* CaTaN2 (R-3m), (10-10) surface, 4.5 Å film: rev-vdW-DF2 WF 3.19 eV
* TiSiC₂ (Pmc2₁, no. 26): PET-MAD-S 1.6 (machine-learned potential) (remark: without LO-TO splitting) highest optical phonon frequency at Γ 868 cm-1
* Hf3PtS8, neutral Hf vacancy (site 1 of 2) in a sheet, 36-atom cell: r²SCAN+D3(BJ) WF 6.55 eV
* Y3PSb2 (I4/mmm), (100) surface, 8.4 Å film: LDA WF 3.99 eV
* Pt5Al (C2/m), Zn substituting for Pt (site 2 of 3), 1 in 30: r²SCAN+SOC (remark: doubtful: it includes the strain energy of another functional's geometry) substitution energy -0.83 eV
* Y₂In₃Al₃N₈ (P-4, no. 81), neutral In-on-Al antisite defect (site 1 of 2), pure-element reservoirs, 32-atom supercell: r²SCAN formation energy E_f 3.10 eV
* SiO₂ (P-1, no. 2): r²SCAN unit cell dimension a 4.859 Å, b lattice parameter 7.318 Å, c-axis length 7.350 Å
* BaVAsO6 (P312), (11-20) surface, 7.5 Å film: GGA-PBEsol VBM depth below vacuum 7.08 eV
* Mn₃Co₄Ga (I4/mmm, no. 139): r²SCAN+rVV10 total magnetic moment per atom 1.52 μB per atom
* Ca₂Ir₂Al₃(001) (C2/m, no. 12), t_film = 12.8 Å: GGA-PBEsol theoretical energy gap 0.00 eV
* Sr₂Zn₄InAl₃ (C222, no. 21): HSE06 density of states within about 0.4 eV of the Fermi energy 0.326 states/eV per atom
* Ni₆CuIn₅ (P-6m2, no. 187): BEEF-vdW density of states within about 0.4 eV of the Fermi energy 0.597 states/eV per atom